* amorphous Si3N4 with surface densities of 4.3 NH2 and 4.3 NH per nm², reaction [C5H7O2]* + RuCpEt(CO)2 → [C5H7O2]Ru(C5H5)Et(CO)* + CO (RuCpEt(CO)2 = dicarbonyl(cyclopentadienyl)(ethyl)ruthenium) at a full inhibitor layer of acetylacetone (enol) (bound by Hacac + NH2* → C5H7O2* + NH3; 3.4 per nm²), less one molecule per cell,, 10 Pa gas pressure, 1.16 nm² cell: transition-state theory on ωB97M-V//r2SCAN+rVV10 (remark: not checked against measurements; an unconfirmed saddle; its edge-sharing tetrahedra may be unusually reactive; one patch of a glass that a learned potential made; the slab has a lower form; with estimated vibrations) log10 of the forward rate constant from the adsorbed state (s⁻¹) at 250 °C -10.6
* otherwise clean Ge0.875Sn0.125(001)-2×1, strained to the lattice of Ge (−1.9%), reaction H* + H* → H2(g) (recombinative desorption) at the two atoms of one dimer (Ge-H and Ge-H), 2.56 nm² cell: r2SCAN+rVV10 (remark: this method missed its lab check on barriers; a higher saddle may lie on the way; one random arrangement of the alloy; other bonds change too; the surface rearranged as it relaxed) E_act 1.95 eV, reverse activation energy from the adsorbed products 0.80 eV